HSE06 ΔSCF on r2SCAN geometries gives an O atom (neighbours In at 2.08 Å (which has 4 O), In at 2.20 Å (5 O), In at 2.22 Å (5 O), In at 2.23 Å (5 O); 2.3 Å from the defect) at an O vacancy (charge 0; the missing O was bonded to 3 In; nearest metals In at 1.7 Å, In at 1.9 Å, In at 2.3 Å, In at 3.1 Å and Ga at 3.3 Å) in a-InGaZnO (In:Ga:Zn = 2:1:1) (remark: not checked against measurements; a learned potential made the glass) an O 1s core-level binding energy shift relative to the O average in the defect-free film of -0.09 eV.
r2SCAN with a full core hole predicts that an O atom (neighbours Zn at 1.92 Å (which has 4 O), In at 2.09 Å (4 O), In at 2.45 Å (6 O), In at 2.48 Å (5 O); 2.73 Å from the defect) at an O vacancy (charge +2; the missing O was bonded to 2 In and 1 Zn; nearest metals In at 2.2 Å, Zn at 2.3 Å, In at 2.4 Å, Ga at 3.2 Å and In at 3.5 Å) in low-density a-InGaZnO4 (ρ = 4.75 g/cm³) (convolved with a 1 eV broadening function, energies calibrated on the observed peak of ZnO) (remark: such values missed their lab check; a learned potential made the glass; includes a lasting rearrangement of the glass) has an O K-edge absorption threshold (taken at a cross-section of 0.25 Mb) of 529.89 eV, an O K-edge absorption centroid position in the 528–548 eV window of 538.09 eV, an energy of the 1st of 5 peaks in the oxygen K-edge X-ray absorption spectrum of 530.3 eV, an O K-edge absorption peak energy (2nd of 5 peaks) of 532.7 eV, an E_peak (O K-edge absorption, peak 3 of 5) of 535.9 eV and a location of the 4th of 5 maxima in the O K-edge absorption cross-section of 538.4 eV.
HISS + transition-state theory with r2SCAN prefactors gives missing oxygen atom in amorphous In-Ga-Zn oxide with In, Ga and Zn in the atomic ratio 3:1:2 (168-atom supercell, sample 1) (remark: a learned potential made the glass; not checked against measurements; corrected for the glass's own relaxation) a log10 diffusion coefficient (cm²/s) of the defect with charge +2 at T = 100 °C of -19.6, a log10 diffusion coefficient (cm²/s) of the defect with charge +2 at T = 200 °C of -15.5, a log10 diffusion coefficient (cm²/s) of the defect with charge +2 at T = 300 °C of -12.9 and a log10 diffusion coefficient (cm²/s) of the defect with charge +2 at T = 400 °C of -11.1.
PBE0-D3(BJ)//ωB97X-D3(BJ) predicts that gaseous PdO (name: palladium monoxide) (remark: the singlet is spin-contaminated, so the true gap is probably about twice this) has an E(singlet) − E(triplet) of 0.17 eV.
a collision-limit estimate on r2SCAN-D4//PBE0-D3(BJ) predicts that the gas-phase reaction [Mg(NCO)2]2 → 2 Mg(NCO)2 (remark: not checked against measurements) has an upper bound on log10(k∞/s⁻¹) at 200 °C of -5.5, an upper bound on log10(k∞/s⁻¹) at 300 °C of -1.5 and an upper bound on log10(k∞/s⁻¹) at 400 °C of 1.3.
PW6B95-D3(BJ)//ωB97X-D3(BJ) gives the gas-phase reaction between MoO2Br2 and HCl yielding the addition product MoO(OH)Br2Cl (remark: not checked against measurements) a reaction enthalpy ΔHr (298 K) of 4.7 kJ mol⁻¹.
hybrid DFT (HSE06) gives an O atom (bonded to 1 Si at 1.59 Å and 1 Hf at 1.99 Å with an angle of 140°; 2.5 Å into the amorphous SiO2 from the SiO2/HfO2 interface nearest the channel's lower face) in a stack of La-doped HfO2/SiO2/Si(001) (remark: one small model of the interface) a q_IAO(O) in the ground state of -0.87 e.
ωB97M-V//r2SCAN+rVV10 predicts that B2H6/Ge(100)-p(2×2), clean surface with buckled dimers (0.78 intact molecules per nm²) (remark: the same calculation in r2SCAN+rVV10 missed its lab check; at best metastable, as a reacted form is lower in r2SCAN+rVV10) has an adsorption energy, negative when adsorption is favourable of -0.44 eV.